Calculated properties

Task: estimate the B3LYP result for GdLiF$_{4}$ (space group I4$_{1}$/a, no. 88).
Answer: theoretical electronic band gap 9.61 eV